r2SCAN+rVV10 run on RbTlAg2Cl6 (R3) finished: cell volume per atom = 26.7 Å³ per atom
r2SCAN+U run on Na2AcPuO6 (P21/c, monoclinic) finished: cell volume per atom = 14.9 Å³ per atom
r2SCAN+rVV10 run on Na3LaI6 (C2) finished: cell volume per atom = 38.9 Å³ per atom
r²SCAN run on La2RhIr3Sn4 (P-4m2, tetragonal) finished: cell volume per atom = 21.9 Å³ per atom
r²SCAN run on Zr3Ir2PtAl3 (P-62m, hexagonal) finished: cell volume per atom = 17.5 Å³ per atom
r2SCAN+rVV10 run on K4Np3TiS8 (R-3m, rhombohedral) finished: cell volume per atom = 25.5 Å³ per atom
r²SCAN run on CeWO5 (C2/c, monoclinic) finished: cell volume per atom = 14.1 Å³ per atom
r²SCAN run on La3PrZr4O14 (R-3m, rhombohedral) finished: cell volume per atom = 14.3 Å³ per atom
r²SCAN run on Sc4GaCBi (Cmcm, orthorhombic) finished: cell volume per atom = 20.6 Å³ per atom
r²SCAN run on Pd2Au8In (C2/m) finished: cell volume per atom = 17.3 Å³ per atom
r²SCAN run on K4Cu3MgF12 (Cmmm, orthorhombic) finished: cell volume per atom = 12.9 Å³ per atom
r²SCAN run on Hf4NiGe (I422, tetragonal) finished: cell volume per atom = 18.6 Å³ per atom